GGA-PBEsol gives neutral Mn on the Zn site (next to 8 Rh and 6 Zn) in Zn₄Rh₃Mn (P4/mmm) (relative to the pure elements, supercell of 32 atoms) an energy of formation of 0.37 eV.